First-principles data

compound  space group  system  theory  remark  result
Cs2NaAlF6  No. 225  neutral Al monovacancy, periodic cell with 40 atoms  DFT (PBEsol)  -  computed maximum gap around the Fermi energy 7.153 eV; computed energy gap between occupied and unoccupied states 0.000 eV
Ir3Cu4Al3  P2/m  (100) surface, 16.9 Å film  vdW-DF-C09  -  work function Φ 4.50 eV
LuAgSn  No. 189  -  r2SCAN meta-GGA  -  D(E) averaged from about 0.4 eV below to about 0.4 eV above EF 0.158 states/eV per atom
MnFeAu8Zn6  No. 139  -  MACE-MPA-0 (machine-learned potential)  -  bulk modulus K 116 GPa
(11-20)-oriented SrLaAg2Ge2 surface  No. 164  9.1 Å thin film  DFT (PBEsol)  -  D(E) averaged from about 0.2 eV below to about 0.2 eV above EF 0.676 states/eV per atom
Nb2MoZn  No. 123  Cu on the Zn site, 25% Cu doping  r2SCAN meta-GGA  -  D(E) averaged from about 0.4 eV below to about 0.4 eV above EF 0.565 states/eV per atom
(100)-oriented LaCoBN surface  No. 129  5.5 Å thin film  HSEsol+SOC  doubtful: it includes the strain energy of another functional's geometry  γ_surf 2.17 J m-2
CaLa2SnN  No. 123  -  r2SCAN meta-GGA  -  D(E) averaged from about 0.4 eV below to about 0.4 eV above EF 0.452 states/eV per atom
MnNi14As  No. 123  neutral Ni monovacancy (site 5 of 5), periodic cell with 32 atoms  HSE06 hybrid DFT  -  total magnetization of the cell 28.04 Bohr magnetons; largest local magnetic moment (spin contribution) 3.996 Bohr magnetons
Al3B2P3As2  No. 160  neutral Al monovacancy (next to 4 P), 70-atom host supercell, chemical potentials taken from the elemental phases  DFT (PBEsol)  doubtful  energy of formation 2.73 eV
Y4SiSe3  No. 139  neutral Se monovacancy (site 2 of 2), periodic cell with 32 atoms  r2SCAN meta-GGA  -  average outward movement of the atoms coordinating the defect site -0.011 Å; largest atomic shift in the host crystal 0.045 Å
(0001)-oriented Fe3Ni surface  No. 166  4.0 Å thin film  DFT (PBEsol)  -  work function Φ 4.15 eV
Pt4SSe5Te2  P1  -  rVV10  -  D(E) averaged from about 0.4 eV below to about 0.4 eV above EF 0.340 states/eV per atom
GaSnTe  R-3m  -  rVV10  -  softest optical mode frequency at q = 0 (negative if unstable) 31.97 cm-1
(110)-oriented Ga3As2Sb surface  No. 36  12.1 Å thin film  SCAN+rVV10  -  electron affinity χ 3.94 eV
Ta4NbTe4  No. 87  -  MACE-MPA-0 (machine-learned potential)  -  average volume per atom 21.3 Å3/atom